rev-vdW-DF2 run on In2TeSe (space group P4/mmm), external pressure of 1.5 GPa finished: volume = 25.6 Å³ per atom
GGA-PBEsol run on PtNiGeSi (space group P21/m), uniaxial [010] strain of +3% finished: density of states within about 0.2 eV of the Fermi level = 0.363 states/eV per atom, energy relative to the unstrained cell = 4.459 meV/atom, uniaxial stress, positive in tension = 3.411 GPa
r²SCAN run on Ta2SiGe (space group Pmmm) finished: formation energy = -0.13 eV per atom
GGA-PBEsol run on Sn3Ge3N8 (space group Pm), -0.75% biaxial strain parallel to (001) finished: energy relative to the unstrained cell = 0.997 meV/atom, mean in-plane stress, positive in tension = -1.372 GPa
LDA+SOC run on 2H-WTe2 (space group P63/mmc) finished: mean electron effective mass = 0.38 electron masses
PBE0@PBE run on ZnTa2O6 (space group C2/m), external pressure of 10 GPa finished: calculated smallest direct gap = 6.480 eV [experimental value: ZnTa2O6 (Pbcn) at ambient pressure: band gap = 4.36 eV]
GGA-PBEsol run on BaCaIrO4 (space group I4mm) finished: density = 7.475 g/cm³, mean distance to the nearest neighbour = 2.117 Å, lattice constant a = 3.911 Å, lattice constant c = 12.60 Å, mean distance from the Ca site to its 9 nearest neighbours = 2.616 Å
PET-MAD-S 1.6 (machine-learned potential) run on CuAu-ordered Ga2SbAs (space group P-4m2), sheared by +3.38% between the [110] and [001] axes finished: energy relative to the unstrained cell = 4.062 meV/atom, shear stress = 1.524 GPa